{"compound": "am-InGaZnO4 with a surface OH concentration of 6.9 per nm²", "system": "Al atom (in CH3Al; bonded to C, and to 3 O of the surface) of the adsorbed product of the step O-H* + O-AlMe2* → (O)2AlMe* + CH4 (earlier: AlMe3 monomer binds at O-H and loses Me as CH4), at a coverage of 0.86/nm²", "method": "r2SCAN+rVV10", "remark": "one small patch, and a learned potential made the glass; the surface is metastable, as it has a lower form; the product may have lower forms", "aluminum–carbon bond length [Å]": 1.94, "minimum Al–O bond distance to the substrate [Å]": 1.80, "longest Al–O bond length to the surface [Å]": 1.83, "height z (z = 0 at the top heavy atom of the adsorbate-free surface) [Å]": -0.7}